Simulation summary

Task: estimate the HSE06 hybrid DFT result for Ga6N (No. 71).
Answer: total magnetic moment per atom 0.0 μB per atom

Q: What does DFT (PBEsol) give for Al6Co5Fe5Si4 (No. 82)?
A: The total magnetic moment per atom is 0.0 μB per atom.

Task: estimate the r²SCAN+U result for TcMoLaSrO6 (No. 7).
Answer: total magnetic moment per atom 0.0 μB per atom

Task: estimate the HSEsol result for AuSi2As2P (No. 36).
Answer: total magnetic moment per atom 0.0 μB per atom

Q: What does HSE06 hybrid DFT give for Pa3AgN4S2 (No. 164)?
A: The total magnetic moment per atom is 0.0 μB per atom.

Task: estimate the r2SCAN meta-GGA result for TaAlO4 (No. 109).
Answer: total magnetic moment per atom 0.0 μB per atom

Task: estimate the r²SCAN+U result for AgPb2Zn2GaW2O12 (Ibca).
Answer: total magnetic moment per atom 0.0 μB per atom

Q: What does optB86b-vdW give for BiTlS2 (No. 166)?
A: The total magnetic moment per atom is 0.0 μB per atom.

Task: estimate the r2SCAN meta-GGA result for Ga2Ca2LiN2F (No. 139).
Answer: total magnetic moment per atom 0.0 μB per atom

Task: estimate the r²SCAN+rVV10 result for BaGe2Te3Se2 (Fd-3m).
Answer: total magnetic moment per atom 0.0 μB per atom

Q: What does HSE06 hybrid DFT give for ZrTiRu4Sn2 (P4/mmm)?
A: The total magnetic moment per atom is 0.0 μB per atom.

Q: What does r2SCAN meta-GGA give for HfSi2 (No. 180)?
A: The total magnetic moment per atom is 0.0 μB per atom.

Task: estimate the vdW-DF-cx result for W3N2 (No. 166).
Answer: total magnetic moment per atom 0.0 μB per atom

Task: estimate the r2SCAN meta-GGA result for W9C4 (No. 155).
Answer: total magnetic moment per atom 0.0 μB per atom

Q: What does HSE06+D3 give for rhombohedral As2Te3?
A: The total magnetic moment per atom is 0.0 μB per atom.

Task: estimate the r²SCAN+U result for NiMgO3 (No. 148).
Answer: total magnetic moment per atom 0.0 μB per atom

Task: estimate the r2SCAN meta-GGA result for MoTi4N4 (No. 87).
Answer: total magnetic moment per atom 0.0 μB per atom

Q: What does r2SCAN meta-GGA give for BaAg2SnTe4 (I222)?
A: The total magnetic moment per atom is 0.0 μB per atom.

Task: estimate the r²SCAN+D4 result for Y3C2Cl2 (No. 166).
Answer: total magnetic moment per atom 0.0 μB per atom

Task: estimate the DFT (PBEsol) result for Ta3Ti2Ca4N9 (No. 10).
Answer: total magnetic moment per atom 0.0 μB per atom

Q: What does r2SCAN meta-GGA give for Zr7N6Cl2 (P-3m1)?
A: The total magnetic moment per atom is 0.0 μB per atom.

Q: What does r²SCAN+rVV10 give for Ce2Rb2S5 (No. 64)?
A: The total magnetic moment per atom is 0.0 μB per atom.

Task: estimate the r2SCAN meta-GGA result for Pd5RbSb3 (No. 63).
Answer: total magnetic moment per atom 0.0 μB per atom

Q: What does HSE06 hybrid DFT give for Cs4B6Bi5Sb6 (No. 196)?
A: The total magnetic moment per atom is 0.0 μB per atom.

Task: estimate the HSE06 hybrid DFT result for BeGeN2 (No. 26).
Answer: total magnetic moment per atom 0.0 μB per atom

Q: What does rev-vdW-DF2 give for SnNH3BrCl (No. 1)?
A: The total magnetic moment per atom is 0.0 μB per atom.

Task: estimate the HSE06 hybrid DFT result for Ta2Ti2O9 (No. 12).
Answer: total magnetic moment per atom 0.0 μB per atom

Q: What does r2SCAN meta-GGA give for Li3SrC16BO3 (No. 187)?
A: The total magnetic moment per atom is 0.0 μB per atom.

Q: What does r2SCAN meta-GGA give for Mg3N2 (No. 160)?
A: The total magnetic moment per atom is 0.0 μB per atom.

Task: estimate the rev-vdW-DF2 result for Au3Cs (No. 189).
Answer: total magnetic moment per atom 0.0 μB per atom

Q: What does r²SCAN+rVV10 give for Hg2ZnS3 (Imm2)?
A: The total magnetic moment per atom is 0.0 μB per atom.

Q: What does r²SCAN+rVV10 give for SnZn2Co (No. 136)?
A: The total magnetic moment per atom is 0.0 μB per atom.